Calculated properties

formula; case; method; remark; result
individual Au adatom at the Os(0001) B-step with triangular microfacets; -; transition-state theory on r2SCAN+rVV10; this method missed its lab check on barriers; "rate per path of hopping along the step's foot (25 °C) 34000 s⁻¹; rate per path of hopping along the step's foot (100 °C) 1.1e+06 s⁻¹; rate per path of hopping along the step's foot (250 °C) 5.8e+07 s⁻¹; rate per path of hopping along the step's foot (400 °C) 5.2e+08 s⁻¹"
diffusion of the pair of substitutional S and a vacancy on Si sites along the coincidence interface of tetragonal MoSi2(110) with two sheets of graphene; 4 surface cells on 13 of graphene, rotated 13.9°, with graphene strained by 2.1% and 1.8%; RPBE+D4; "the same calculation in r2SCAN missed its lab check; an idealized interface"; "migration barrier (along [-111]) 0.82 eV; migration barrier (in the plane, perpendicular to [-111]) 0.82 eV; migration barrier in the easiest direction minus the bulk's -0.41 eV"
ZrF₄ (β polymorph), (100) surface; "ligand transfer F* + Al(CH3)3 → CH3* + AlF(CH3)2, which hands CH3 to a top Zr atom (originally bonded to 6 F; already with 1 CH3 in place of as many F), A = 1.54 nm² per surface cell"; RPBE//r2SCAN+rVV10; "not checked against measurements; the product has a lower form"; "reaction energy (from the separated reactants to the separated products) 0.88 eV; desorption energy of the gaseous product 0.07 eV"
transition state of B penetration into the stepped Rh(211) surface; θ_B = 1.4 atoms/nm², between the lowest surface minimum and the lowest subsurface minimum at depth ≤ 2.15 Å; rev-vdW-DF2; -; "largest displacement of a host atom 1.14 Å; strain energy of the host lattice 1.78 eV"